HfI4 adsorbed on a full inhibitor layer of trimethoxy(propyl)silane (bound by Si(nPr)(OMe)3 + H* → SiC5H13O2* + CH4O; 2.8 per nm²), less one molecule per cell, on amorphous SiO2 with 4.1 OH per nm² (1.45 nm² cell) was studied in transition-state theory on r2SCAN+rVV10 (remark: not checked against measurements; one patch of a glass that a learned potential made; the slab has a lower form; with estimated vibrations), where its Arrhenius activation energy of molecular desorption (250 °C) equals 1.44 eV, its log10 of the prefactor of molecular desorption in s⁻¹ (250 °C) equals 18.1, its log10 of the rate constant of molecular desorption in s⁻¹ (150 °C) equals 1.0, its log10 of the rate constant of molecular desorption in s⁻¹ (250 °C) equals 4.3 and its log10 of the rate constant of molecular desorption in s⁻¹ (350 °C) equals 6.5.